tetragonal RuCs2ClBr5 (I4mm, tetragonal) was studied in r2SCAN, where its net magnetic moment equals 0.2 μB per atom. Within HISS, hexagonal BiPdCe (P6_3/mmc, hexagonal) is found to have a net magnetic moment of 0.3 μB per atom. tetragonal AgNi5 (P4/mmm, tetragonal) was studied in r2SCAN, where its net magnetic moment equals 0.6 μB per atom. CaZrCo2 (P4/mmm) (on the lattice of CaZrIr2) was studied in vdW-DF-cx, where its net magnetic moment equals 0.1 μB per atom.